{"formula": "GdCoC", "sg": "P42/mmc", "xc": "DFT-r2SCAN", "remark": "not an altermagnet", "maximum spin polarization of the current over all directions [%]": 0.00, "maximum altermagnetic splitting ΔE_max [eV]": 0.00, "average AM spin splitting [eV]": 0.000}
{"formula": "triclinic GaSbO₄·H₂O", "sg": "P1̄, #2", "xc": "DFT-r2SCAN", "ΔE_f [eV/atom]": -1.37}